| Compound | System | Functional | Remark | Reaction energy relative to isolated adsorbed species, without coadsorbate interactions [eV] |
|---|---|---|---|---|
| surface reaction CH3C(CH)CHC(CH2)CH3(ads) + O(ads) → CH3C(C)CHC(CH2)CH3(ads) + OH(ads) on Ru(0001) | - | optB88-vdW//rev-vdW-DF2 | not checked against measurements | 0.30 |
| NH3* → NH2* + H* on Mo(110) precovered with 2.9 (CH3)3CN/nm² | supercell area of 1.75 nm² | rev-vdW-DF2 | not checked against measurements | -1.01 |